DFT results

When a neutral vacancy on the aluminum sublattice (next to 10 Al and 2 Cu) in cubic CuAl₇ (space group Fm3̄m) (supercell of 64 atoms) is calculated with rev-vdW-DF2, the density of states within about 0.4 eV of the Fermi energy is 0.379 states/eV per atom.
We ran HSE on Ti substituting for Zr in Zr2AgSe4 (space group I41/amd) (1 in 8) and found that its density of states within about 0.4 eV of the Fermi energy is 0.300 states/eV per atom, its spin polarization ratio near the Fermi energy is 6.52 %, its net spin magnetisation per cell is 2.308 Bohr magnetons and its largest atomic spin magnetic moment is 1.377 Bohr magnetons.
When orthorhombic Au₅Ag₄In₂ (space group Pbam) is calculated with r²SCAN, the density of states within about 0.4 eV of the Fermi energy is 0.261 states/eV per atom.
We ran SCAN+rVV10 on triclinic PdAu₄In (space group P1̄) and found that its density of states within about 0.4 eV of the Fermi energy is 0.320 states/eV per atom.
When Ni5AuIn2 (space group I4/mmm) is calculated with r²SCAN, the density of states within about 0.4 eV of the Fermi energy is 0.757 states/eV per atom, the spin polarization ratio near the Fermi energy is -38.30 % and the largest atomic spin magnetic moment is 0.387 Bohr magnetons.
When a neutral vacancy on the iridium sublattice (14-fold site) in rhombohedral Mg₂Ta₂Ir₃ (space group R3̄m) (supercell of 28 atoms) is calculated with TASK, the density of states within about 0.4 eV of the Fermi energy is 0.399 states/eV per atom.
We ran r²SCAN on monoclinic ordered Mg₀.₇₅Zn₀.₂₅Cu₂ (space group Cm) and found that its density of states within about 0.4 eV of the Fermi energy is 0.359 states/eV per atom.
We ran SOGGA on a neutral vacancy on the aluminum sublattice (site 4 of 5) in tetragonal ZnGa₃Al₁₂ (space group P4/mmm) (supercell of 32 atoms) and found that its density of states within about 0.4 eV of the Fermi energy is 0.406 states/eV per atom.
We ran DFT-LDA on a neutral vacancy on the aluminum sublattice (next to 9 Al and 5 Co) in tetragonal Co₂Al₃ (space group I4/mmm) (supercell of 25 atoms) and found that its density of states within about 0.4 eV of the Fermi energy is 0.531 states/eV per atom, its spin polarization ratio near the Fermi energy is 7.54 %, its net spin magnetisation per cell is 2.851 Bohr magnetons and its largest atomic spin magnetic moment is 0.409 Bohr magnetons.
We ran OFR2 on a neutral Ge-on-Sn antisite in SnGe7 (space group C2/m) (32-atom cell) and found that its density of states within about 0.4 eV of the Fermi energy is 0.045 states/eV per atom.
When a neutral H interstitial in Zr2TaMoC4 (space group P1) (32-atom cell) is calculated with r²SCAN, the density of states within about 0.4 eV of the Fermi energy is 0.291 states/eV per atom.
We ran r²SCAN on a vanadium dopant on a palladium site (next to 5 Pd and 5 Ti) in tetragonal Ti₃Pd₅ (space group P4/mmm) (1 of 20 replaced) and found that its density of states within about 0.4 eV of the Fermi energy is 0.650 states/eV per atom, its spin polarization ratio near the Fermi energy is 3.60 %, its net spin magnetisation per cell is 4.117 Bohr magnetons and its largest atomic spin magnetic moment is 2.283 Bohr magnetons.
When Ca substituting for Sr in BaSrAl4 (space group F-43m) (1 in 4) is calculated with SG4, the density of states within about 0.4 eV of the Fermi energy is 0.512 states/eV per atom.
We ran r²SCAN on a neutral cobalt antisite on the iridium site in rhombohedral Sc₄IrCo₂ (space group R3̄m) (supercell of 28 atoms) and found that its density of states within about 0.4 eV of the Fermi energy is 0.645 states/eV per atom.
When monoclinic Cu₂HgSnSe₂Te₂ (space group C2) is calculated with GGA-PBEsol, the density of states within about 0.4 eV of the Fermi energy is 0.158 states/eV per atom.
We ran GGA-PBEsol on rhombohedral Y₂PTe (space group R3̄m) and found that its density of states within about 0.4 eV of the Fermi energy is 0.345 states/eV per atom, its Voigt–Reuss–Hill shear modulus is 49.25 GPa, its modulus of elasticity (Hill average) is 122.2 GPa, its second-order elastic constant C11 is 141.5 GPa, its second-order elastic constant C12 is 38.45 GPa and its second-order elastic constant C13 is 55.46 GPa.
We ran SCAN on a neutral Rh vacancy in Rh2PdSn (space group I4/mmm) (32-atom cell) and found that its density of states within about 0.4 eV of the Fermi energy is 1.004 states/eV per atom.
When a neutral vacancy on the ytterbium sublattice in cubic YbPd (space group Pm3̄m) (supercell of 32 atoms) is calculated with r²SCAN (remark: doubtful: the average over energy may be far from the value at the Fermi level itself, and can even change the other way), the density of states within about 0.4 eV of the Fermi energy is 8.247 states/eV per atom.
When rhombohedral K₈Na₃Tl₁₃ (space group R3̄m) is calculated with WC, the density of states within about 0.4 eV of the Fermi energy is 0.451 states/eV per atom.
We ran optB88-vdW on Ga substituting for Al in La2Ni4AlP3 (space group P-4m2) (1 in 4) and found that its density of states within about 0.4 eV of the Fermi energy is 0.584 states/eV per atom.
We ran HSE on an indium dopant on a silver site (6-fold site) in cubic YAg₅ (space group F4̄3m) (1 of 20 replaced) and found that its density of states within about 0.4 eV of the Fermi energy is 0.403 states/eV per atom.
When TaWS3Se (space group P1) is calculated with r²SCAN, the density of states within about 0.4 eV of the Fermi energy is 0.412 states/eV per atom.
When Ca3Pd2Ag7 (space group C2/m) is calculated with GGA-PBEsol, the density of states within about 0.4 eV of the Fermi energy is 0.402 states/eV per atom.
We ran rev-vdW-DF2 on Ta2V3Co (space group R-3m) and found that its density of states within about 0.4 eV of the Fermi energy is 1.110 states/eV per atom.
We ran HSE12s on Hf substituting for Ta in TaVRh6 (space group P4/mmm) (1 in 4) and found that its density of states within about 0.4 eV of the Fermi energy is 0.400 states/eV per atom.
We ran GGA-PBEsol on orthorhombic Co₂AuSn (space group Pmmm) (biaxial ε∥ = +1% on (100) ≡ {110}_tet) and found that its density of states within about 0.4 eV of the Fermi energy is 1.059 states/eV per atom, its spin polarization ratio near the Fermi energy is -46.30 % and its largest atomic spin magnetic moment is 0.671 Bohr magnetons.
We ran r²SCAN on Ge substituting for Sn in BaAu2AlSn (space group Cmme) (1 in 6) and found that its density of states within about 0.4 eV of the Fermi energy is 0.439 states/eV per atom.
When cubic NbRu₂Al (space group Fm3̄m) is calculated with HSE, the density of states within about 0.4 eV of the Fermi energy is 0.026 states/eV per atom.
We ran HISS on an yttrium dopant on a hafnium site in tetragonal HfCuGe₂ (space group P4/nmm) (1 of 8 replaced) and found that its density of states within about 0.4 eV of the Fermi energy is 0.302 states/eV per atom.
When an aluminum dopant on a boron site in hexagonal IrB (space group P6₃/mmc) (1 of 16 replaced) is calculated with r2SCAN+rVV10, the density of states within about 0.4 eV of the Fermi energy is 0.152 states/eV per atom.
We ran r2SCAN+SOC on a neutral vacancy on the antimony sublattice in trigonal SrCu₂SnSb₂ (space group P3̄m1) (supercell of 24 atoms) and found that its density of states within about 0.4 eV of the Fermi energy is 0.370 states/eV per atom.
We ran HSE on a lanthanum dopant on a tungsten site in hexagonal WRh₃ (space group P6₃/mmc) (1 of 6 replaced) and found that its density of states within about 0.4 eV of the Fermi energy is 0.557 states/eV per atom.